Simulation summary

When orthorhombic ScRhAs in Pnma is calculated with SG4 (remark: doubtful: it includes the strain energy of another functional's geometry), the ΔEf is -1.16 eV/atom.
We ran PBEsol on orthorhombic Nb3As2P in Imm2 and found that its ΔEf is -0.87 eV/atom.
We ran LAK on TiPtIn in P-62m (remark: doubtful: it includes the strain energy of another functional's geometry) and found that its ΔEf is -0.63 eV/atom.
When tetragonal YScRuAg in P4mm is calculated with PET-OMat-S (machine-learned potential), the ΔEf is -0.43 eV/atom.
We ran r2SCAN on hexagonal ordered Ba0.5Sr0.5Mg6Zn4 in P-6m2 and found that its ΔEf is -0.14 eV/atom.
We ran PBEsol on trigonal GaAl2N2P in P3m1 and found that its ΔEf is -0.61 eV/atom.
We ran PET-OMAD-S (machine-learned potential) on orthorhombic ordered Ta0.25Nb0.75Pd2 in Immm and found that its ΔEf is -0.43 eV/atom.
We ran WC on monoclinic MgZnHg4Se6 in Cm (remark: doubtful: it includes the strain energy of another functional's geometry) and found that its ΔEf is -0.45 eV/atom.
When Al2Ga2TeSeS2 in Cm is calculated with r2SCAN+rVV10 (remark: doubtful: it includes the strain energy of another functional's geometry), the ΔEf is -0.73 eV/atom.
When rhombohedral La2ScAlO6 in R-3 is calculated with r2SCAN, the ΔEf is -3.77 eV/atom.
When trigonal MnNi3Ga2 in P-3m1 is calculated with LDA (remark: doubtful: it includes the strain energy of another functional's geometry), the ΔEf is -0.34 eV/atom.
When Y4CuIn in P21/m is calculated with N12 (remark: doubtful: it includes the strain energy of another functional's geometry), the ΔEf is -0.19 eV/atom.